DFT results

Sc2PbS4 in R-3m / rVV10 / formation energy -0.8 eV/atom